Simulation summary

[r²SCAN] Ti2IrPd2PtAl2 (space group P-4m2): g(E_F) = 0.73 per eV per atom
[r²SCAN] Ba4Pd5As5 (space group Cmcm): Ba 5p electron count per atom (filled states) = 6.0, occupied Ba 5p band center relative to the Fermi level = -13.23 eV, Pd 4d electron count per atom (filled states) = 9.4, occupied Pd 4d band center relative to the Fermi level = -2.74 eV, As 4s electron count per atom (filled states) = 1.7, occupied As 4s band center relative to the Fermi level = -10.77 eV
[r2SCAN shifted to the HSE06 gap] LuAg(CO3)2 (space group C2/c): index of refraction for b-polarized light (589 nm) = 1.73, RI at 589 nm (8° from the c axis) = 1.78, index of refraction at 589 nm approximately perpendicular to the bc-plane = 1.84
[r2SCAN+rVV10] C8HCsN4O2 (space group P-1): a-axis hole effective mass = 1.2 m₀, hole mass m_h at 11° off the b-axis = 13 m₀, hole effective mass perpendicular to the ab plane = 31 m₀
[r²SCAN] RaPb3F8 (space group I4/mmm): E above hull = 12 meV/atom, cohesive energy = 4.34 eV/atom, mass per unit volume = 7.55 g/cm³, formation enthalpy with spin-orbit coupling = -2.826 eV/atom
[r²SCAN] Na2SrSn4 (space group C2/c): imaginary part of the dielectric constant due to interband transitions at 3 eV = 16, imaginary part of the dielectric constant due to interband transitions at 5 eV = 5.3
[r2SCAN+U] Ba3Mn2ScO9 (space group P-3m1): N_5d(E_F) of Ba in states/(eV·Ba atom) = 0.032, N_3d(E_F) of Mn in states/(eV·Mn atom) = 0.010, N_3d(E_F) of Sc in states/(eV·Sc atom) = 0.007, N_2p(E_F) of O in states/(eV·O atom) = 0.48
[r²SCAN] protactinium diphosphide (space group P4/nmm): CIELAB lightness L* = 78, color coordinate a* = -1, CIELAB b* = -2, colour coordinate C* (CIELAB) = 2